{"compound": "In6Cu7", "space_group": "R-3m", "system": "Zn on the In site (Zn_In) (16-fold site), 1 out of 24", "method": "DFT-PBEsol", "ΔE_sub [eV]": -0.2}
{"compound": "A15 Mo3Al", "space_group": "Pm-3n", "system": "Ti substituting for Al, 1 in 8", "method": "DFT (r2SCAN)", "ΔE_sub [eV]": 0.9}
{"compound": "TiPd2", "space_group": "I4/mmm", "system": "Cd substituting for Pd, 1 in 18", "method": "r2SCAN+rVV10", "ΔE_sub [eV]": 0.3}
{"compound": "2H-WTe2", "system": "Bi on the Te site (Bi_Te), 1 out of 16", "method": "DFT (LDA)", "remark": "doubtful: it includes the strain energy of another functional's geometry", "ΔE_sub [eV]": 1.6}
{"compound": "AuNb3", "space_group": "P4/mmm", "system": "Cu on the Au site (Cu_Au), 1 out of 8", "method": "r2SCAN+SOC", "remark": "doubtful: it includes the strain energy of another functional's geometry", "ΔE_sub [eV]": 0.8}
{"compound": "CuSr2O3", "space_group": "Immm", "system": "Pb on the Sr site (Pb_Sr), 1 out of 10", "method": "DFT-PBEsol", "ΔE_sub [eV]": 3.8}
{"compound": "Ti2Hf3Ge3", "space_group": "P63/mcm", "system": "Bi on the Ge site (Bi_Ge), 1 out of 12", "method": "DFT-PBEsol", "ΔE_sub [eV]": 2.0}
{"compound": "Al2Rh4FeMg", "space_group": "P4/mmm", "system": "Ga on the Al site (Ga_Al) (site 1 of 2), 1 out of 8", "method": "DFT-PBEsol", "ΔE_sub [eV]": 0.6}
{"compound": "HfCoSi", "space_group": "Pnma", "system": "Pd substituting for Co, 1 in 8", "method": "hybrid DFT (HSE06)", "ΔE_sub [eV]": -0.8}
{"compound": "MoPtNi4", "space_group": "F-43m", "system": "Co substituting for Ni, 1 in 16", "method": "r2SCAN+rVV10", "ΔE_sub [eV]": 0.3}
{"compound": "ordered Si0.5Ge0.1Sn0.4", "space_group": "I-4m2", "system": "Al on the Si site (Al_Si) (site 3 of 3), 1 out of 15", "method": "DFT-PBEsol", "ΔE_sub [eV]": 0.2}
{"compound": "La6Al7", "space_group": "R-3m", "system": "Y substituting for La (16-fold site), 1 in 12", "method": "DFT (LDA)", "remark": "doubtful: it includes the strain energy of another functional's geometry", "ΔE_sub [eV]": 0.0}
{"compound": "Sc4SeS3", "space_group": "Cmmm", "system": "Br substituting for S (site 1 of 2), 1 in 12", "method": "DFT (r2SCAN)", "ΔE_sub [eV]": 3.0}
{"compound": "Al3In2As4Sb", "space_group": "I-4m2", "system": "S on the As site (S_As) (site 2 of 2), 1 out of 12", "method": "DFT-PBEsol", "ΔE_sub [eV]": 0.1}
{"compound": "NiPtIrHf", "space_group": "Pmmm", "system": "Fe on the Pt site (Fe_Pt), 1 out of 8", "method": "optPBE-vdW", "remark": "doubtful: it includes the strain energy of another functional's geometry", "ΔE_sub [eV]": 1.3}
{"compound": "C15 Co2Hf", "system": "Pt on the Co site (Pt_Co), 1 out of 16", "method": "DFT-PBEsol", "ΔE_sub [eV]": -0.8}
{"compound": "H8CdCuO4Cl4", "space_group": "P-1", "system": "Br on the Cl site (Br_Cl) (2-fold site), 1 out of 12", "method": "BEEF-vdW", "remark": "doubtful: it includes the strain energy of another functional's geometry", "ΔE_sub [eV]": 0.4}
{"compound": "Ga2B3P5", "space_group": "Imm2", "system": "Si substituting for P (next to 1 B), 1 in 15", "method": "SevenNet-l3i5 (machine-learned potential)", "ΔE_sub [eV]": 0.8}
{"compound": "Co2NiSe4", "space_group": "I41/amd", "system": "Sb on the Se site (Sb_Se), 1 out of 16", "method": "hybrid DFT (HSE06)", "remark": "doubtful: it includes the strain energy of another functional's geometry", "ΔE_sub [eV]": 1.0}
{"compound": "Pt2WTiSi4", "space_group": "P4/mmm", "system": "Ta on the Ti site (Ta_Ti), 1 out of 4", "method": "PET-OMat-S (machine-learned potential)", "ΔE_sub [eV]": 0.7}
{"compound": "Ir4Ca3Si4", "space_group": "I-42m", "system": "Cu on the Ir site (Cu_Ir), 1 out of 12", "method": "DFT (r2SCAN)", "ΔE_sub [eV]": 1.4}
{"compound": "6H-ZnS", "space_group": "P63mc", "system": "Sc on the Zn site (Sc_Zn) (site 2 of 3), 1 out of 18", "method": "hybrid DFT (HSE06)", "remark": "doubtful: it includes the strain energy of another functional's geometry", "ΔE_sub [eV]": -0.4}
{"compound": "Nb5Te4", "space_group": "I4/m", "system": "Se on the Te site (Se_Te), 1 out of 12", "method": "DFT-PBEsol", "ΔE_sub [eV]": -0.6}
{"compound": "NiFeBaP2", "space_group": "Imm2", "system": "Eu on the Ba site (Eu_Ba), 1 out of 6", "method": "DFT-PBEsol", "ΔE_sub [eV]": 0.0}